Calculated properties

Q: What does PET-OMat-S (machine-learned potential) give for CuRuP in F$\bar{4}$3m (on the lattice of RuPtP)?
A: The bulk modulus is 126 GPa.

Task: estimate the DFT-PBEsol result for AlCd$_{3}$Ni$_{4}$ in I4/mmm (remark: doubtful).
Answer: bulk modulus 144 GPa

Q: What does SevenNet-0 (machine-learned potential) give for CdPbF$_{4}$ in C2/m (on the lattice of PbCuF4)?
A: The bulk modulus is 48 GPa.

Task: estimate the PET-OMat-S (machine-learned potential) result for Cu5AgP in P4/mmm.
Answer: bulk modulus 119 GPa

Q: What does MACE-MPA-0 (machine-learned potential) give for Pt$_{6}$MoCr in P$\bar{6}$m2?
A: The bulk modulus is 240 GPa.

Task: estimate the PET-OMat-S (machine-learned potential) result for Ir$_{7}$Ru in Fm$\bar{3}$m.
Answer: bulk modulus 329 GPa

Q: What does r2SCAN+D3(BJ) give for Sn$_{2}$NbS$_{6}$ in C2/m (on the lattice of VSn2S6)?
A: The bulk modulus is 44 GPa.

Task: estimate the MACE-MPA-0 (machine-learned potential) result for TaNb$_{4}$C$_{4}$ in I4/m.
Answer: bulk modulus 267 GPa

Q: What does DFT-r2SCAN give for PdCa$_{2}$H$_{4}$ in I4/mmm?
A: The bulk modulus is 50 GPa.

Q: What does rVV10 give for SnTe$_{3}$ in P4/nmm (started as P21/m)?
A: The bulk modulus is 43 GPa.

Task: estimate the MACE-MPA-0 (machine-learned potential) result for Al$_{7}$N$_{5}$As$_{2}$ in R3m.
Answer: bulk modulus 91 GPa

Task: estimate the MACE-MPA-0 (machine-learned potential) result for Ga$_{5}$In$_{2}$N$_{7}$ in R3m.
Answer: bulk modulus 137 GPa

Task: estimate the PET-OMat-S (machine-learned potential) result for Ca2Fe2Ge2C in C2/m.
Answer: bulk modulus 73 GPa

Q: What does DFT-PBEsol give for Sn$_{6}$AgPt in R$\bar{3}$?
A: The bulk modulus is 65 GPa.

Q: What does EAM (force field) give for CuAg$_{9}$ in Pmmm (remark: doubtful: it relaxed to a cell whose proportions differ from the given one's by over 8%)?
A: The bulk modulus is 109 GPa.

Q: What does PET-OMAD-S (machine-learned potential) give for Sn$_{7}$C$_{3}$ in Cm?
A: The bulk modulus is 46 GPa.